MS-B86bl run on Mg4Sc3Ag (P4/mmm, no. 123), Cd-for-Sc substitution (14-fold site), 1 in every 12 substituted finished: density of states N(E) averaged over approximately EF ± 0.4 eV = 0.733 states/eV per atom
DFT-r2SCAN run on Hf3Ti3VN7 (R3m, no. 160), Mo-for-Hf substitution (site 1 of 3), x_Mo = 11.1% (remark: doubtful: the cells may differ in a second way, such as a distortion that only some of them made, so their differences needn't come from the stated change) finished: density of states N(E) averaged over approximately EF ± 0.4 eV = 0.373 states/eV per atom
HSEsol run on SnPt3S4Se4 (Cm), neutral Pt vacancy (next to 3 S and 3 Se), 36-atom cell (remark: doubtful: the cell, or its vacuum, may be too small for this result) finished: calculated widest band gap in the vicinity of the Fermi level = 0.533 eV, calculated HOMO-LUMO gap = 0.533 eV
DFT-r2SCAN run on Ti5VRh6(001) slab (Immm, no. 71), 12.1 Å slab finished: density of states N(E) averaged over approximately EF ± 0.2 eV = 0.783 states/eV per atom